hybrid DFT (HSE06) gives Ga on Si's site in α-quartz SiO2 (space group P3221) (charge +1, spin 1, about C1 symmetry, nucleus: O with 2 Si at 1.59 to 1.64 Å, 2.56 Å from the atom with the most spin) (remark: HSE06, which gave the structure, may spread the hole too far) an integrated p spin density inside the atomic PAW sphere of 0.041 electrons.